Formula & Symmetry & Case & Theory & Calculated E$_{gap}$ [eV] & lab value \\
\hline
Sr2ZrTiO6 & P4/mmm & - & HSE06 & 3.32 & - \\
intermetallic Ni$_{10}$HgAu & C2/m & shear strain of +2.25% between the [010] and [100] directions & HSE12s & 0.00 & - \\
strontium bismuth selenide (Sr$_2$Bi$_2$Se$_7$) & Imma & - & HSE06 & 0.00 & - \\
yttrium lutetium silicide (YLuSi$_2$) & Amm2 & - & HSE06 & 0.00 & - \\
Cu$_2$HgGeS$_2$Te$_2$ & C2 & - & HSE12 & 0.95 & - \\
Pt6NiBi & P4/mmm & - & HSE03 & 0.00 & - \\
TiSi3O8 & P2/m & +1% biaxial strain in the (001) plane & LDA & 1.07 & - \\
CsPdC$_2$N$_2$Br & I4/mmm & - & HSE06 & 3.03 & - \\
intermetallic Zr$_3$Ga$_3$Al$_2$ & Pmmm & +1.5% equibiaxial strain in (100) & HSE06 & 0.00 & - \\
intermetallic Pt$_3$Ni$_2$CuAl$_6$ & Cmmm & -0.75% equibiaxial strain in (001) & r2SCAN & 0.00 & - \\
intermetallic Ru$_7$PtNi$_2$ & P3m1 & - & HSE06 & 0.00 & - \\
Lu3O4I & P4/mmm & on the lattice of Lu3O4At & DD-PBE0 & 3.06 & - \\
Lu$_2$Ge$_2$O$_5$ & P-3m1 & - & rev-vdW-DF2 & 0.71 & - \\
silicon dioxide & I4$_1$/amd & relaxed from I41/amd & HSE06 & 7.45 & SiO2 (quartz, P3121): band gap 9.0 eV (approximate) \\
TaMoRuCo$_4$Rh & Amm2 & - & HISS & 0.00 & - \\
Au12In3Sn & P4/mmm & - & r2SCAN+rVV10 & 0.00 & - \\